First-principles data

According to DFT (r2SCAN), Ti2VGe2Si4 in C222 has an electron-phonon coupling strength λ of 0.248 and an electron mean free path (EMFP) at 300 K of 12.19 nm.
At the DFT-PBEsol level, InGaOs in No. 107 shows a c44 of 117.1 GPa, an isotropic Poisson ratio (VRH) of 0.269, a polycrystalline P-wave velocity of 4.600 km s⁻¹, an aggregate shear-wave velocity V_S of 2.588 km s⁻¹ and an elastic Debye temperature θ_D of 338.9 K.
According to DFT (r2SCAN), Fe6Ti3TaSc2 in No. 107 has a density of 7.627 g/cm^3, an average nearest-neighbor distance ⟨d_NN⟩ of 2.559 Å, a length of lattice vector a of 4.235 Å, a c of 18.20 Å, an average nearest-neighbor distance around Ti (CN = 8) of 2.557 Å and an average nearest-neighbor distance around Ta (CN = 8) of 2.560 Å.
At the DFT-PBEsol level, ThBaRb2S4 in No. 10 (in the unit cell of Rb2BaThSe4) shows a lowest optical phonon frequency at Γ (imaginary shown as negative) of 24.48 cm⁻¹, a one-third of the trace of the high-frequency dielectric tensor of 4.339 and a zero-frequency electronic refractive index (directional average) of 2.083.
According to DFT (r2SCAN), TaLa2NaS2O4 in No. 1 (remark: doubtful: the cell and its end members may not have kept one structure) has a mixing enthalpy with respect to R3 NaLa2TaO6 and R3 NaLa2TaS6 of -26.41 meV/atom.
At the HSE06+D3 level, H5NBr2 in Imm2 (at 6 GPa) shows an atomic volume of 13 Å^3/atom.
At the TASK level, CaCsCO3F in No. 187 shows a calculated band-gap energy of 6.8 eV.
At the DFT (r2SCAN) level, LiCsGeF6 in No. 149 (biaxially strained by +3% in the (0001) plane, cell otherwise fixed) shows a total energy per atom referenced to zero strain of 5.542 meV/atom and a mean in-plane stress σ_∥ (positive = tensile) of 1.645 GPa.